r2SCAN on r2SCAN+rVV10 geometries gives the reaction Si-O + CH3OH → Si-OCH3 + H-O of one molecule with one Si-O bond in amorphous SiO2 (at one 1.63 Å bond picked for a low transition state, with the attacked Si bonded to 4 O, and the leaving O to 2 Si at an angle of 125° to the bond) (remark: not checked against measurements; a learned potential made the glass) a pre-reaction complex (PRC) formation energy from the free gas molecule and the empty glass host of 0.10 eV.

r2SCAN+rVV10 predicts that a 5-layer stack of WS2 in AbA BcB CbC BaB AbA stacking (sites lettered from the bottom, anions in capitals) (remark: not checked against measurements) has an E_CBM(0.53 Γ→K) − E_vac (top side) of -4.126 eV, a CBM weight on layer 1 from the bottom of 15 %, a CBM weight on layer 2 from the bottom of 32 %, a CBM weight on layer 3 from the bottom of 34 %, a CBM weight on layer 4 from the bottom of 15 % and a CBM weight on layer 5 from the bottom of 5 %.

DFT-PBEsol predicts that perovskite-phase CaTiO3 with 2 nitrogen substituted for oxygen and 1 oxygen vacancy for every 8 formula units (lowest arrangement found, stress-free, space group P1, pseudocubic axes a ≤ b ≤ c) (remark: the same calculation in r2SCAN+rVV10 missed its lab check; the cell is polar, so this may be a frozen ferroelectric's response) has an ω_soft (E ∥ a) of 118 cm-1, a b-axis soft-mode frequency of 90 cm-1, a soft-mode frequency ωs in the c direction of 68 cm-1, a relative contribution of the soft mode to the lattice dielectric constant along a of 0.17, a soft-mode fraction of the ionic dielectric constant along b of 0.25 and a c-axis soft-mode contribution normalized to the c-axis ionic dielectric constant of 0.59.

RPBE//rev-vdW-DF2 predicts that RuOF4* + Al* -> RuOF3* + AlF* on Ru (0001) (remark: this method puts whole depositions too far uphill) has a reaction energy for separately adsorbed reactants and products of -2.48 eV.

PBE0-D3(BJ)//ωB97X-D3(BJ) gives dissociative ionization of gas-phase FCN by electron impact to give CN⁺ + F + 2e⁻ (parent molecule: cyanogen fluoride) a thermochemical threshold at 0 K of 19.32 eV.

DFT (r2SCAN) predicts that a Si dangling bond (backed by three Si, a model of the Pb1 centre) near the interface of Si4O5N2/Si(001) (1.0 Å into the Si from interface 2, total charge -1, reaction: Si-H → bare Si + H in a nearby bond) (remark: one path at one site in one model; the products have a lower arrangement; a carrier stays in the bands, so the reacting atoms have another charge; only H's modes are counted, with one too many at the saddle; the same calculation in HSE06 missed its lab check) has a ZPE(TS) − ZPE(initial state), H isotope of -0.060 eV, a zero-point vibrational energy (ZPVE) correction to the forward barrier height, deuterium case of -0.042 eV, a zero-point correction to the reverse barrier with hydrogen of -0.065 eV, a ΔE_ZPE,rev (D) of -0.046 eV, a ΔE_ZPE (reaction, H) of 0.005 eV and a difference in zero-point energy between products and reactants, with deuterium of 0.004 eV.

LAK on r2SCAN geometries predicts that an O atom (bonded to 3 In; 3.08 Å from the defect) at interstitial H (charge -1; as a hydroxyl; nearest metals Zn at 2.5 Å, Zn at 2.6 Å, Ga at 2.7 Å, In at 2.8 Å and Ga at 3.0 Å) in amorphous In-Ga-Zn-O (In:Ga:Zn = 2:1:1) (remark: such values missed their lab check; a learned potential made the glass; the structure isn't a minimum in HSE06; metals trap two of the electrons, and in HSE06 such forms are almost never as stable as charge +1; includes a lasting rearrangement of the glass; the sign means little, as η is near 1) has an electric quadrupole coupling constant C_Q of the O-17 nucleus of -3.79 MHz.

optB88-vdW//rev-vdW-DF2 predicts that the elementary step CH3N(CH2)CHCHN(CH2)CH3* → CH3N(CH2)CHCHN(CH2)CH2* + H* on the Ni-terminated (100) surface of δ-Ni2Si (axes b < a < c) (remark: not checked against measurements) has a reaction energy for separately adsorbed reactants and products of 0.63 eV.

CCSD(T)//ωB97X-D3(BJ) predicts that the gas-phase dissociative ionization e⁻ + AlBr3(OMe2) → AlBr3 + Me2O⁺ + 2 e⁻ (remark: not checked against measurements) has a thermochemical threshold at 0 K of 11.30 eV.

RPBE//rev-vdW-DF2 predicts that layer of F adatoms on the Al-terminated (100) surface of RuAl (1.07 nm² cell) (remark: not checked against measurements; the surface itself rearranges; may be far too high, as forms that rebuild the surface were set aside) has an E_form per adsorbate (mean, 20.5 nm⁻², F2(g) reference) of -3.47 eV, an E_form per adsorbate (mean, 21.4 nm⁻², F2(g) reference) of -3.38 eV and an E_form per adsorbate (mean, 22.3 nm⁻², F2(g) reference) of -3.28 eV.

DFT (r2SCAN) gives the Σ3 (11-1)/(-1-15)[1-10] asymmetric tilt grain boundary in bcc W (remark: not checked against measurements) a reversible work of separation into plain, relaxed crystal faces of 6.53 J m⁻² and a work of separation of the perfect crystal along the grain boundary planes of 7.95 J m⁻².

TASK on r2SCAN geometries predicts that ZnO (P63mc) with In on 6.25% of the Zn sites (2.6×10²¹ cm⁻³) (periodic array of neutral dopants, at the undoped r2SCAN lattice, no spin-orbit coupling) (remark: the same calculation in HSE06 missed its lab check; the Fermi level is uncertain) has an EF relative to the VB edge of 3.292 eV and an optical band gap widening of 1.461 eV.

DFT (r2SCAN) predicts that HfO2 (polar orthorhombic Pca2₁) doped with Gd on 6.25% of the cation sublattice and charge-balanced by vacancies on 1.56% of O sites ((111) film at +1% biaxial strain, one quasi-random Hf30Gd2O63 cell) (remark: not checked against measurements) has a lattice parameter a of 5.286 Å, a cell length b of 5.072 Å and a lattice parameter c of 5.111 Å.

optB88-vdW//rev-vdW-DF2 predicts that Al(CH3)3 adsorbed on Al-terminated θ-CuAl2(001) precovered with 1.6 acac per nm² (1.83 nm² cell, acac: acetylacetonate) (remark: the same calculation in rev-vdW-DF2 missed its lab check on clean surfaces; the surface itself rearranges; the clean surface's cell may differ in width; it binds differently on the clean surface) has a change in E_ads with respect to the pristine surface (positive = less strongly bound) of -0.20 eV.

PBEsol (partly with r2SCAN force constants) + T-matrix and Boltzmann transport predicts that a substitutional Ga impurity at the C site in 4H-SiC (4H polytype, hexagonal (h) C site, charge -1, no free-carrier scattering, averaged over directions) (remark: the same calculation in r2SCAN missed its lab check on dopants that give free carriers; the defect's scattering is probably a little low) has a defect concentration for a 10% reduction in lattice thermal conductivity at room temperature of 1.5e+18 cm^-3 and a defect concentration for a 50% reduction in lattice thermal conductivity at room temperature of 4.3e+19 cm^-3.

ωB97X-D3(BJ) predicts that gaseous Et2S2⁺ (doublet, cation of: diethyl disulfide) has a Hirshfeld partial charge of each CH3 moiety of 0.11 e, a Hirshfeld partial charge of each CH2 moiety of 0.13 e, a Hirshfeld charge q(S) per atom of 0.26 e, a ρ_spin per CH3 group (Hirshfeld) of 0.02, a ρ_spin per CH2 group (Hirshfeld) of 0.03 and a Hirshfeld spin population on each S atom of 0.46.

r2SCAN+rVV10 gives a surface Mo atom (bonded to H and 10 Mo, and to Si of the adsorbate; level with the adsorbate-free surface's top heavy atom; one of 3 alike) beside intact adsorbed SiH4 on bare Mo(110) (coverage 0.89 per nm²) (remark: partly dissociated, with a bond stretched by over 18%; at best metastable, as a reacted form is lower) a Mo-H bond distance of 1.81 Å, a shortest Mo–Mo bond length of 2.70 Å, a maximum Mo–Mo bond length of 3.19 Å and a d(Mo–Si_ads) of 2.51 Å.

rev-vdW-DF2 predicts that the (102) surface of RhSi (Pnma) (outer planes as cut: Si/Rh/Si/RhSi at depths of 0.0/0.3/0.4/0.8 Å, axes: 5.6 × 3.1 × 6.4 Å) (remark: not checked against measurements) has a vacuum work function of 4.93 eV.

hybrid DFT (HSE06) gives O vacancy with added H near the amorphous Al2O3/amorphous SiO2 interface (0.6 Å into the amorphous Al2O3 from interface 1) (remark: one site in one model; includes a wider rearrangement of the stack; not checked against measurements) a hydrogen binding energy with respect to interstitial H 3.6 Å into amorphous SiO2 (positive = bound), Fermi level in the middle of the amorphous Al2O3 band gap of 2.26 eV and a H binding energy relative to interstitial H 3.6 Å into a-SiO2, positive if bound, EF at the CBM of a-Al2O3 of 0.83 eV.

hybrid DFT (HSE06) predicts that oxygen-deficient wurtzite ZnO (6.25% of O sites vacant, no charge compensation) (stress-free, Zn48O45 cell) (remark: not checked against measurements) has a longitudinal sound velocity v33^D of 5.99 km s⁻¹.

HSE06 ΔSCF on r2SCAN+rVV10 geometries gives a Cl atom (in Cl3Hf; bonded to Hf; Cl-Hf 2.32 Å; one of 2 alike) of reacted HfCl4 (split into Cl3Hf (on F and O) and Cl (on Al)) on amorphous Al2O3 with 7.2 F per nm² (coverage 0.90 per nm²) (remark: not checked against measurements; one small patch, and a learned potential made the glass; the surface is metastable, as it has a lower form; other products may be lower) a ΔEB(Cl 2p3/2) relative to Hf-bonded Cl in HfCl4 gas of -1.08 eV.

B3LYP-D4/C-PCM with no outer waters predicts that aqueous [ZrF2(H2O)6]²⁺ (dodecahedral, singlet) has a harmonic frequency of the highest-energy normal mode of 3818 cm-1.

harmonic transition-state theory on rev-vdW-DF2 predicts that the reaction Hf(HN(CH3)2)N* → HfN* + HN(CH3)2* on Hf/N-terminated HfN(100) (remark: this method missed its lab check on barriers; the program warned about an electronic state) has a base-10 logarithm of the forward reaction rate constant in s⁻¹ at 200 °C of 4.9, a base-10 logarithm of the forward reaction rate constant in s⁻¹ at 300 °C of 6.2, a base-10 logarithm of the forward reaction rate constant in s⁻¹ at 400 °C of 7.1 and a log10(k_rev/s⁻¹) at 300 °C, per site at unit coverages of 7.3.

rev-vdW-DF2 gives Rh_3/ML-MoS2 (ML = monolayer) (unreacted with the surface) (remark: the same calculation in r2SCAN+rVV10 missed its lab check; rests on an intact structure that is metastable against reacting with the surface) an energy of the heaped or upright form less the flat-lying form of 0.71 eV.

rev-vdW-DF2 predicts that BuOH adsorbed on bare Co(0001) (coverage 1.19 per nm², intact) (remark: the same calculation in r2SCAN+rVV10 missed its lab check) has an adsorbate binding energy Eb (more negative = stronger binding) of -0.82 eV.

ωB97M(2)//PBE0-D3(BJ) predicts that the gas-phase reaction Hf(NMe2)3(SMe) → Hf(NMe2)3 + SMe (remark: not checked against measurements) has a reaction enthalpy for bond cleavage at 298 K of 396.4 kJ/mol.

transition-state theory on r2SCAN+rVV10 predicts that the reaction O-H* + HfCp2Cl2 → O-Hf(C5H5)2Cl* + HCl (HfCp2Cl2 = dichlorobis(cyclopentadienyl)hafnium) at a full inhibitor layer of aniline (bound by aniline + OH* → C6H6N* + H2O; 4.2 per nm²) on amorphous HfO2 with 6.7×10¹⁴ OH/cm² (1.19 nm² cell, gas at 10 Pa) (remark: not checked against measurements; from a constrained structure, not a true saddle; one patch of a glass that a learned potential made; the final products' energy is unknown; with estimated vibrations) has a log10 of the net rate per site in s⁻¹ at 150 °C, ignoring competing reactions of -45.4, a log10 of the net rate per site in s⁻¹ at 250 °C, ignoring competing reactions of -36.8 and a log10 of the net rate per site in s⁻¹ at 350 °C, ignoring competing reactions of -30.9.

RPBE//rev-vdW-DF2 gives the decomposition of adsorbed SiH3N(C(CH3)(NCH(CH3)2))(CH(CH3)2) to adsorbed N,N'-diisopropylacetamidinate and adsorbed SiH3 on the silicon-terminated (111) surface of CoSi2 (iPr-amd: N,N'-diisopropylacetamidinate) an ETS relative to the gas-phase reactant of 1.52 eV.

a collision-limit estimate on r2SCAN-D4//PBE0-D3(BJ) predicts that the gas-phase reaction AuCl(C2Me2) → AuCl + butyne (C2Me2: 2-butyne, butyne: 2-butyne) (remark: not checked against measurements) has a log10(k∞,max/s⁻¹) at 200 °C of -6.8, a log10(k∞,max/s⁻¹) at 300 °C of -2.6 and a log10(k∞,max/s⁻¹) at 400 °C of 0.3.

r2SCAN-D4//ωB97X-D3(BJ) gives gaseous i-C3F7CN (name: heptafluoroisobutyronitrile) (remark: not checked against measurements) an adiabatic electron affinity (anion strongly elongated) of 1.56 eV and a negative-ion vertical detachment energy (ion considerably stretched) of 3.81 eV.

ωB97M-V//ωB97X-D3(BJ) gives the gas-phase dissociation RhBr⁻ → Rh⁻ + Br (remark: not checked against measurements; includes a large, rough spin-orbit shift; an atom's spin-orbit lowering may be too small) an energy of dissociation at 0 K of 3.79 eV.

LAK on r2SCAN geometries predicts that an O atom (neighbours In at 2.14 Å (which has 4 O), In at 2.16 Å (5 O), In at 2.24 Å (5 O), In at 2.43 Å (6 O); 3.0 Å from the defect) at an O vacancy (charge +1; the missing O was bonded to 3 In; nearest metals In at 1.8 Å, In at 2.3 Å, In at 3.4 Å, In at 3.6 Å and In at 3.7 Å) in amorphous indium zinc oxide with an atomic In:Zn ratio of 2:1 (remark: not checked against measurements; a learned potential made the glass; it may ionize in a larger cell; this form is never the stable one in HSE06) has a one-third of the trace of the ¹⁷O hyperfine tensor of -62.2 MHz, a smallest-magnitude ¹⁷O A-tensor principal component of -50.8 MHz, a principal ¹⁷O hyperfine coupling constant of intermediate magnitude of -51.1 MHz and a largest-magnitude principal component of the oxygen-17 hyperfine interaction of -84.8 MHz.